Simulation summary

compound	case	method	remark	isotropic ¹²⁵Te hyperfine coupling a [MHz]	axial ¹²⁵Te hyperfine coupling b (A∥ = a + 2b) [MHz]
c-Si	Te$_\text{Si}$-Zn$_\text{Si}$ complex, charge +1, spin 1/2, about Cs symmetry, nucleus: Te with 3 Si at 2.58 to 2.59 Å and 1 Zn at 2.69 Å, part of the defect, 3.94 Å from the atom with the most spin	PBEsol on HSE06 geometries	probably depends on the cell's size; the isotropic part lacks core polarization; in a test radical the isotropic part was over 25% off the all-electron value	24.2	-7.20